First-principles data

| Crystal | Space group | Functional | DD-r2SCANH minimum direct gap minus fundamental gap [eV] |
|---|---|---|---|
| high-temperature clinoenstatite (magnesium metasilicate) | - | DD-r²SCANH | 0.15 |
| Tl2ZnBr4 | P42/nnm | DD-r²SCANH with spin-orbit coupling | 0.11 |
| LuLaO<sub>2</sub>F<sub>2</sub> | P2/c, monoclinic | DD-r²SCANH with spin-orbit coupling | 0.00 |
| NiAgKF<sub>6</sub> | F-43m, cubic | DD-r²SCANH with spin-orbit coupling | 0.00 |
| CaGeF<sub>6</sub> | P4<sub>2</sub>/mcm, tetragonal | DD-r²SCANH with spin-orbit coupling | 0.00 |
| AlBaLiF<sub>6</sub> | F-43m, cubic | DD-r²SCANH with spin-orbit coupling | 0.00 |
| PaOBr3 | C2/m | DD-r²SCANH with spin-orbit coupling | 0.01 |
| CuLuSrSe<sub>3</sub> | Cmcm, orthorhombic | DD-r²SCANH with spin-orbit coupling | 0.26 |